* interstitial O just below the surface of Mo/Si-terminated tetragonal MoSi₂(110), oxygen overlayer of 9.3 atoms/nm² (5 per cell), most loosely bound atom at its most stable interstitial site within a depth of 2.15 Å, others left adsorbed: rev-vdW-DF2 (remark: metastable, as a structure with a displaced host atom lies lower) frozen-host frequency of the lowest-lying of the three vibrational modes of the oxygen atom 260 cm^-1, second lowest of the three O normal-mode frequencies in a rigid host 326 cm^-1, largest of the three oxygen vibration frequencies in the rigid-lattice approximation 720 cm^-1